Simulation summary

Calculations on As2 Bi4 S3 [P-3m1] (against: CdTe) with G0W0@r2SCAN yield a calculated Eg (G0W0) of 0.88 eV.
With G0W0@r2SCAN, we obtain for Ca1 Cl1 In1 O2 [C2/m] a calculated Eg (G0W0) of 5.08 eV.
With G0W0@r2SCAN, we obtain for Ga2 S2 Te1 [I4_1md] a calculated Eg (G0W0) of 3.53 eV.
With G0W0@r2SCAN, we obtain for Pb1 Sn1 Te2 [P4/mmm] a calculated Eg (G0W0) of 0.30 eV.
With G0W0@r2SCAN, we obtain for Sb2 Sn2 Te5 [P-3m1] a calculated Eg (G0W0) of 0.49 eV.
Calculations on O8 Rb2 W1 [P2_1/c] with G0W0@r2SCAN yield a calculated Eg (G0W0) of 5.50 eV.
Calculations on CuAu-I GaAlAs2 with G0W0@r2SCAN yield a calculated Eg (G0W0) of 2.12 eV.
With G0W0@r2SCAN, we obtain for lithium cyanide (LiCN) [Pnma] a calculated Eg (G0W0) of 10.22 eV.
With G0W0@r2SCAN, we obtain for beta-gallium(II) sulfide [P6_3/mmc] a calculated Eg (G0W0) of 2.76 eV. Experimentally, it has a band gap of 2.4 eV (approximate).
With G0W0@r2SCAN, we obtain for Bi1 Li1 O2 [P4/nmm] a calculated Eg (G0W0) of 1.64 eV.
With G0W0@r2SCAN, we obtain for B3 O6 Sb1 [C2] a calculated Eg (G0W0) of 6.44 eV.
With G0W0@r2SCAN, we obtain for B2 Ga1 O6 Sc1 [R-3] a calculated Eg (G0W0) of 7.87 eV.
With G0W0@r2SCAN, we obtain for Al3 N5 Sr3 [P-1] a calculated Eg (G0W0) of 3.79 eV.
Calculations on ditellurium pentoxide (Te2O5) [P2_1] with G0W0@r2SCAN yield a calculated Eg (G0W0) of 3.94 eV.
Calculations on O4 Pb1 Zr1 [Cmmm] with G0W0@r2SCAN yield a calculated Eg (G0W0) of 2.63 eV.
With G0W0@r2SCAN, we obtain for Cs3ScV2O8 [P-3m1] (atoms: as cut) a calculated Eg (G0W0) of 5.52 eV.